Simulation summary

α-cristobalite SiO2(101) with 4.9 single silanols per nm², band of the symmetric C-H stretch of CH3 bonded to N (2 modes per cell) at the reacting site after the step O-SiMe3* + Sn(NMe2)4 → O-Sn(NMe2)3* + SiMe3(NMe2) (earlier: SiMe3(NMe2) binds at O-H and loses NMe2 as HNMe2), 1.6 nm² cell
functional: rev-vdW-DF2
remark: not checked against measurements; the product may have lower forms
infrared intensity (per cell, field normal to the surface): 26 km/mol